Computed values

FeSbSe (100) (P2_1/c), 11.3-Å-thick slab
functional: LDA
work function Φ: 4.8 eV